Computed values

crystal	space group	theory	result
monoclinic La2 O2 Sr2 Te3	C2/m, #12	HSE06	formation enthalpy -2.4 eV/atom
SrMg3La2	P4/mmm	PBEsol+SOC	calculated energy band gap 0.0 eV